First-principles data

Calculations on a two-atom system of uncharged Cr and Mo in free space (lowest electronic state found, unrestricted calculation) with scalar-relativistic CCSD(T) (remark: less sure, as one determinant describes the pair poorly; unlike r2SCAN's) yield a difference between the numbers of majority- and minority-spin electrons at 0.5 Å of 2.

With scalar-relativistic CCSD(T), we obtain for a two-atom system of uncharged Ne and Nb in free space (lowest electronic state found, unrestricted calculation) (remark: unlike r2SCAN's) a difference between the numbers of majority- and minority-spin electrons at 1.4 Å of 3, a difference between the numbers of majority- and minority-spin electrons at 1.5 Å of 3 and a difference between the numbers of majority- and minority-spin electrons at 1.6 Å of 3.

Calculations on a pair of neutral Ar atoms in vacuum (lowest electronic state found, unrestricted calculation) with scalar-relativistic r2SCAN yield a difference between the numbers of majority- and minority-spin electrons at 3.25 Å of 0.00.

Calculations on a two-atom system of uncharged Ru and Bi in free space (lowest electronic state found, unrestricted calculation) with scalar-relativistic r2SCAN (remark: spin-contaminated, so the true ground state's may differ) yield a difference between the numbers of majority- and minority-spin electrons at 2.2 Å of 1 and a difference between the numbers of majority- and minority-spin electrons at 2.4 Å of 1.

With scalar-relativistic r2SCAN, we obtain for a two-atom system of uncharged He and Be in free space (lowest electronic state found, unrestricted calculation) a difference between the numbers of majority- and minority-spin electrons at 0.25 Å of 0.00, a difference between the numbers of majority- and minority-spin electrons at 0.3 Å of 0.00, a difference between the numbers of majority- and minority-spin electrons at 0.35 Å of 0.00, a difference between the numbers of majority- and minority-spin electrons at 0.4 Å of 0.00, a difference between the numbers of majority- and minority-spin electrons at 0.45 Å of 0.00 and a difference between the numbers of majority- and minority-spin electrons at 0.5 Å of 0.00.

Calculations on a two-atom system of uncharged Ca and Y in free space (lowest electronic state found, unrestricted calculation) with scalar-relativistic r2SCAN yield a difference between the numbers of majority- and minority-spin electrons at 0.25 Å of 3, a difference between the numbers of majority- and minority-spin electrons at 0.3 Å of 3, a difference between the numbers of majority- and minority-spin electrons at 0.35 Å of 3, a difference between the numbers of majority- and minority-spin electrons at 0.4 Å of 1, a difference between the numbers of majority- and minority-spin electrons at 0.45 Å of 1 and a difference between the numbers of majority- and minority-spin electrons at 0.5 Å of 1.

Calculations on a two-atom system of uncharged Kr and Ru in free space (lowest electronic state found, unrestricted calculation) with scalar-relativistic LDA (remark: unlike r2SCAN's) yield a difference between the numbers of majority- and minority-spin electrons at 0.3 Å of 2 and a difference between the numbers of majority- and minority-spin electrons at 2.4 Å of 2.

Calculations on a two-atom system of uncharged Se and Cd in free space (lowest electronic state found, unrestricted calculation) with scalar-relativistic LDA (remark: unlike r2SCAN's) yield a difference between the numbers of majority- and minority-spin electrons at 0.4 Å of 2.

Calculations on a two-atom system of uncharged Y and Ba in free space (lowest electronic state found, unrestricted calculation) with scalar-relativistic LDA (remark: unlike r2SCAN's) yield a difference between the numbers of majority- and minority-spin electrons at 0.7 Å of 1, a difference between the numbers of majority- and minority-spin electrons at 1.5 Å of 3, a difference between the numbers of majority- and minority-spin electrons at 2.2 Å of 1 and a difference between the numbers of majority- and minority-spin electrons at 2.4 Å of 1.

Calculations on a two-atom system of uncharged O and Ta in free space (lowest electronic state found, unrestricted calculation) with scalar-relativistic CCSD(T) (remark: unlike r2SCAN's) yield a difference between the numbers of majority- and minority-spin electrons at 0.8 Å of 3.

With scalar-relativistic Hartree-Fock, we obtain for an isolated pair of neutral Kr and Os atoms (lowest electronic state found, spin-unrestricted) (remark: unlike r2SCAN's) a difference between the numbers of majority- and minority-spin electrons at 0.35 Å of 0.00, a difference between the numbers of majority- and minority-spin electrons at 1.8 Å of 4 and a difference between the numbers of majority- and minority-spin electrons at 2 Å of 4.

With scalar-relativistic r2SCAN, we obtain for a two-atom system of uncharged S and Ir in free space (lowest electronic state found, unrestricted calculation) a difference between the numbers of majority- and minority-spin electrons at 0.3 Å of 1, a difference between the numbers of majority- and minority-spin electrons at 0.35 Å of 1, a difference between the numbers of majority- and minority-spin electrons at 0.4 Å of 1, a difference between the numbers of majority- and minority-spin electrons at 0.45 Å of 1, a difference between the numbers of majority- and minority-spin electrons at 0.5 Å of 1 and a difference between the numbers of majority- and minority-spin electrons at 0.6 Å of 1.

Calculations on a two-atom system of uncharged N and Mn in free space (lowest electronic state found, unrestricted calculation) with scalar-relativistic LDA (remark: unlike r2SCAN's) yield a difference between the numbers of majority- and minority-spin electrons at 0.15 Å of 0.00, a difference between the numbers of majority- and minority-spin electrons at 0.5 Å of 0.00, a difference between the numbers of majority- and minority-spin electrons at 0.6 Å of 0.00, a difference between the numbers of majority- and minority-spin electrons at 0.7 Å of 0.00 and a difference between the numbers of majority- and minority-spin electrons at 1.4 Å of 2.

With scalar-relativistic r2SCAN, we obtain for a two-atom system of uncharged Cu and Br in free space (lowest electronic state found, unrestricted calculation) a difference between the numbers of majority- and minority-spin electrons at 0.6 Å of 0.00, a difference between the numbers of majority- and minority-spin electrons at 0.7 Å of 2, a difference between the numbers of majority- and minority-spin electrons at 0.8 Å of 0.00, a difference between the numbers of majority- and minority-spin electrons at 0.9 Å of 0.00, a difference between the numbers of majority- and minority-spin electrons at 1 Å of 0.00 and a difference between the numbers of majority- and minority-spin electrons at 1.1 Å of 0.00.

Calculations on an isolated pair of neutral Ca and Tc atoms (lowest electronic state found, spin-unrestricted) with scalar-relativistic r2SCAN yield a difference between the numbers of majority- and minority-spin electrons at 0.6 Å of 1, a difference between the numbers of majority- and minority-spin electrons at 0.7 Å of 1, a difference between the numbers of majority- and minority-spin electrons at 0.8 Å of 1, a difference between the numbers of majority- and minority-spin electrons at 0.9 Å of 1, a difference between the numbers of majority- and minority-spin electrons at 1 Å of 1 and a difference between the numbers of majority- and minority-spin electrons at 1.1 Å of 1.

Calculations on a two-atom system of uncharged F and Mo in free space (lowest electronic state found, unrestricted calculation) with scalar-relativistic r2SCAN yield a difference between the numbers of majority- and minority-spin electrons at 0.5 Å of 1, a difference between the numbers of majority- and minority-spin electrons at 0.6 Å of 1, a difference between the numbers of majority- and minority-spin electrons at 0.7 Å of 1, a difference between the numbers of majority- and minority-spin electrons at 0.8 Å of 1, a difference between the numbers of majority- and minority-spin electrons at 0.9 Å of 1 and a difference between the numbers of majority- and minority-spin electrons at 1 Å of 1.

With scalar-relativistic r2SCAN, we obtain for a two-atom system of uncharged C and Co in free space (lowest electronic state found, unrestricted calculation) a difference between the numbers of majority- and minority-spin electrons at 1.4 Å of 1.

Calculations on a two-atom system of uncharged Co and I in free space (lowest electronic state found, unrestricted calculation) with scalar-relativistic r2SCAN (remark: spin-contaminated, so the true ground state's may differ) yield a difference between the numbers of majority- and minority-spin electrons at 0.35 Å of 0.00.

Calculations on a two-atom system of uncharged V and Ba in free space (lowest electronic state found, unrestricted calculation) with scalar-relativistic MP2 (remark: less sure, as one determinant describes the pair poorly; unlike r2SCAN's) yield a difference between the numbers of majority- and minority-spin electrons at 1.4 Å of 1 and a difference between the numbers of majority- and minority-spin electrons at 2 Å of 1.

Calculations on an isolated neutral Ar atom (lowest-lying state identified in unrestricted calculations) with scalar-relativistic r2SCAN yield a net number of unpaired spins of 0.00 and a highest occupied orbital energy of -10.71 eV.

Calculations on a two-atom system of uncharged Sr and Hf in free space (lowest electronic state found, unrestricted calculation) with scalar-relativistic r2SCAN yield a difference between the numbers of majority- and minority-spin electrons at 2.4 Å of 4, a difference between the numbers of majority- and minority-spin electrons at 2.6 Å of 4 and a difference between the numbers of majority- and minority-spin electrons at 2.8 Å of 4.

With scalar-relativistic ωB97M-V, we obtain for an isolated pair of neutral Kr and Ag atoms (lowest electronic state found, spin-unrestricted) (remark: unlike r2SCAN's) a difference between the numbers of majority- and minority-spin electrons at 0.4 Å of 3 and a difference between the numbers of majority- and minority-spin electrons at 0.5 Å of 1.

Calculations on an isolated pair of neutral Br and Cs atoms (lowest electronic state found, spin-unrestricted) with scalar-relativistic r2SCAN yield a difference between the numbers of majority- and minority-spin electrons at 2.4 Å of 0.00 and a difference between the numbers of majority- and minority-spin electrons at 2.6 Å of 0.00.

With scalar-relativistic Hartree-Fock, we obtain for a pair of neutral Sr atoms in vacuum (lowest electronic state found, unrestricted calculation) (remark: unlike r2SCAN's) a difference between the numbers of majority- and minority-spin electrons at 1.2 Å of 6, a difference between the numbers of majority- and minority-spin electrons at 1.3 Å of 2, a difference between the numbers of majority- and minority-spin electrons at 1.4 Å of 2, a difference between the numbers of majority- and minority-spin electrons at 2.6 Å of 0.00 and a difference between the numbers of majority- and minority-spin electrons at 2.8 Å of 0.00.

Calculations on a two-atom system of uncharged Ne and Zr in free space (lowest electronic state found, unrestricted calculation) with scalar-relativistic MP2 (remark: unlike r2SCAN's) yield a difference between the numbers of majority- and minority-spin electrons at 1.1 Å of 2, a difference between the numbers of majority- and minority-spin electrons at 1.2 Å of 2, a difference between the numbers of majority- and minority-spin electrons at 1.3 Å of 2, a difference between the numbers of majority- and minority-spin electrons at 1.4 Å of 2, a difference between the numbers of majority- and minority-spin electrons at 1.5 Å of 2 and a difference between the numbers of majority- and minority-spin electrons at 2 Å of 2.

With scalar-relativistic Hartree-Fock, we obtain for an isolated pair of neutral C and Mo atoms (lowest electronic state found, spin-unrestricted) (remark: unlike r2SCAN's) a difference between the numbers of majority- and minority-spin electrons at 0.6 Å of 2, a difference between the numbers of majority- and minority-spin electrons at 0.8 Å of 4 and a difference between the numbers of majority- and minority-spin electrons at 0.9 Å of 4.

Calculations on a two-atom system of uncharged In and W in free space (lowest electronic state found, unrestricted calculation) with scalar-relativistic MP2 (remark: unlike r2SCAN's) yield a difference between the numbers of majority- and minority-spin electrons at 2 Å of 1.

With scalar-relativistic MP2, we obtain for a two-atom system of uncharged C and I in free space (lowest electronic state found, unrestricted calculation) (remark: unlike r2SCAN's) a difference between the numbers of majority- and minority-spin electrons at 1 Å of 1.

Calculations on a two-atom system of uncharged Te and Re in free space (lowest electronic state found, unrestricted calculation) with scalar-relativistic CCSD(T) (remark: unlike r2SCAN's) yield a difference between the numbers of majority- and minority-spin electrons at 2 Å of 3.

With scalar-relativistic CCSD(T), we obtain for a two-atom system of uncharged Ne and Co in free space (lowest electronic state found, unrestricted calculation) (remark: unlike r2SCAN's) a difference between the numbers of majority- and minority-spin electrons at 1.5 Å of 1.

With scalar-relativistic MP2, we obtain for a two-atom system of uncharged Pd and Xe in free space (lowest electronic state found, unrestricted calculation) (remark: less sure, as one determinant describes the pair poorly; unlike r2SCAN's) a difference between the numbers of majority- and minority-spin electrons at 0.9 Å of 2.

With scalar-relativistic r2SCAN, we obtain for an isolated pair of neutral La and W atoms (lowest electronic state found, spin-unrestricted) a difference between the numbers of majority- and minority-spin electrons at 0.4 Å of 1, a difference between the numbers of majority- and minority-spin electrons at 0.45 Å of 1, a difference between the numbers of majority- and minority-spin electrons at 0.5 Å of 1, a difference between the numbers of majority- and minority-spin electrons at 0.6 Å of 1, a difference between the numbers of majority- and minority-spin electrons at 0.7 Å of 5 and a difference between the numbers of majority- and minority-spin electrons at 0.8 Å of 1.